First-principles data

Calculations on an N atom (in C2H6N; bonded to 2 C, and to Hf of the surface) of the adsorbed product of the step Ta(NMe2)5 → Ta(NMe2)4* + NMe2* on bare monoclinic HfO2(-111) (coverage 0.76 per nm²) with r²SCAN+rVV10 (remark: the product may have lower forms) yield an internuclear distance of the nitrogen-carbon bond of 1.45 Å, a r(N_ads–Hf_surf) of 2.08 Å and a height along the surface normal, measured from the adsorbate-free slab's topmost heavy atom of 1.3 Å.